Crystal	Space group	System	Functional	Remark	Result
Ba3Sr3As4P2	P-62m	-	DFT (PBEsol)	doubtful: the gap is so narrow that the bands may be inverted	directionally averaged hole effective mass (harmonic mean) 0.597 mₑ
boron monosulfide	Fmm2	in the BSe lattice	r2SCAN meta-GGA	-	calculated lowest direct bandgap 2.905 eV